h-BN (P63/mmc), Si on B's site, at the measured lattice, charge 0, spin 1/2, about C3v symmetry, nucleus: B with 3 N at 1.43 to 1.46 Å, 2.63 Å from the atom with the most spin, mean of 6 alike by hybrid DFT (HSE06) (remark: in a test radical the isotropic part was over 25% off the all-electron value) -> isotropic component of the boron-11 hyperfine interaction -1.58 MHz, ¹¹B anisotropic hyperfine constant b (A∥ = a + 2b) -0.71 MHz